Simulation summary

formula & symmetry & functional & result \\
\hline
La4YS4 & I4/m & r2SCAN+rVV10 & mean Bader charge (La) 1.40 e; mean Bader charge (Y) 0.92 e; mean Bader charge (S) -1.63 e \\
MgTa3B8 (magnesium tantalum boride) & P6/mmm & r²SCAN & mean Bader charge (Mg) 1.67 e; mean Bader charge (Ta) 1.55 e; mean Bader charge (B) -0.79 e \\
K3AgCd2F9 (potassium silver cadmium fluoride) & P-3m1 & r²SCAN & mean Bader charge (K) 0.92 e; mean Bader charge (Ag) 1.22 e; mean Bader charge (Cd) 1.50 e; mean Bader charge (F) -0.77 e \\
intermetallic Sc5IrPt4 & P4/mmm & r²SCAN & mean Bader charge (Sc) 1.68 e; mean Bader charge (Ir) -1.73 e; mean Bader charge (Pt) -1.66 e \\
Cs2LiCrH6 (cesium lithium chromium hydride) & P-3m1 & r²SCAN & mean Bader charge (Cs) 0.81 e; mean Bader charge (Li) 0.87 e; mean Bader charge (Cr) 1.22 e; mean Bader charge (H) -0.62 e \\
Ca2Ag2Si (calcium silver silicide) & Immm & r²SCAN & mean Bader charge (Ca) 1.37 e; mean Bader charge (Ag) -0.85 e; mean Bader charge (Si) -1.04 e \\
CeScSe3 (cerium scandium selenide) & Cmcm & r²SCAN & mean Bader charge (Ce) 1.82 e; mean Bader charge (Sc) 1.81 e; mean Bader charge (Se) -1.21 e \\
Ba2RhTiO6 & Fm-3m & r²SCAN & mean Bader charge (Ba) 1.58 e; mean Bader charge (Rh) 1.61 e; mean Bader charge (Ti) 2.28 e; mean Bader charge (O) -1.18 e \\
intermetallic MgFeRh14 & P4/mmm & r²SCAN & mean Bader charge (Mg) 1.61 e; mean Bader charge (Fe) 0.77 e; mean Bader charge (Rh) -0.17 e \\
C5H4ClNO & Fdd2 & r2SCAN+rVV10 & mean Bader charge (C) 0.38 e; mean Bader charge (H) 0.23 e; mean Bader charge (O) -1.23 e; mean Bader charge (N) -1.34 e; mean Bader charge (Cl) -0.23 e \\
AsTe2 & P21 & r2SCAN+rVV10 & mean Bader charge (As) 0.13 e; mean Bader charge (Te) -0.06 e \\
BaPdCuP2 (barium palladium copper phosphide) & I-4m2 & r²SCAN & mean Bader charge (Ba) 1.26 e; mean Bader charge (Pd) -0.24 e; mean Bader charge (Cu) 0.27 e; mean Bader charge (P) -0.64 e \\
intermetallic Ba2SrMg2 & Cmmm & r²SCAN & mean Bader charge (Ba) 0.67 e; mean Bader charge (Sr) 1.13 e; mean Bader charge (Mg) -1.23 e \\
intermetallic Ta4Nb4V & I4/mmm & r²SCAN & mean Bader charge (Ta) -0.12 e; mean Bader charge (Nb) 0.05 e; mean Bader charge (V) 0.28 e \\
intermetallic Ag5Au & Amm2 & r²SCAN & mean Bader charge (Ag) 0.06 e; mean Bader charge (Au) -0.30 e \\
ZrWAl & R-3m & r²SCAN & mean Bader charge (Zr) 1.35 e; mean Bader charge (W) -1.59 e; mean Bader charge (Al) 0.24 e \\